First-principles data

crystal  symmetry  case  functional  result
BiPbLa2  I41/amd  -  r²SCAN+rVV10  density 8.25 g/cm³; energy above competing phases 15 meV/atom; cohesive energy 4.56 eV/atom; states at Fermi level 0.54 per eV per atom
NbTaHf10Si20As4  P-1  -  DFT (r2SCAN)  formation energy -0.60 eV per atom
GaTaSi  Fdd2  -  DFT (r2SCAN)  shear modulus 113 GPa; Young's modulus 277 GPa
Sn7Ir2Ru (112)  I4/mmm  -  DFT (r2SCAN)  surface energy 0.92 J/m²
Zn2Sc3In5Sn2O18  P-1  -  G0W0 from r²SCAN (with r²SCAN's spin-orbit coupling added)  calculated least direct gap by G0W0 with spin-orbit coupling 3.85 eV; calculated excess of the least direct gap over the band gap by G0W0 with spin-orbit coupling 0.05 eV
AlK2BrCl4  Pbcm  -  r²SCAN+rVV10  bulk modulus 11 GPa
Ti2CrCuS6  Cm  element: Cu, temperature: 600, vacancies: 0  PET-OMat corrected by r²SCAN, by classical dynamics  log tracer diffusion coefficient of Cu (or its upper limit) at 600 K in the perfect crystal -4.79 log₁₀ of cm²/s; log10 of Cu's ionic conductivity (or its upper limit) at 600 K in the perfect crystal, in dynamics under a potential corrected by DFT -0.46 S/cm; activation energy of Cu's diffusion in the perfect crystal, in dynamics under a potential corrected by DFT 0.16 eV
Sn14In4Fe14Mn4Sc3  Cmmm  -  DFT (r2SCAN)  largest atomic moment 3.43 μB; magnetisation 0.00 T; size of the spin polarisation at Fermi level 0.00 %; lead of parallel spins over the best other order -9 meV per magnetic atom
PdBi2O4  P4/ncc  -  DFT (r2SCAN)  shear modulus 22 GPa; Young's modulus 59 GPa
Os4Ta3Li (11-20)  R-3m  -  DFT (r2SCAN)  work function 4.83 eV
RbHf2Zr2TiN6  P-3m1  -  DFT (r2SCAN)  density 8.19 g/cm³; energy above competing phases 44 meV/atom; cohesive energy 6.56 eV/atom; states at Fermi level 0.21 per eV per atom
MoWC (100)  P21/c  -  DFT (r2SCAN)  surface energy 3.00 J/m²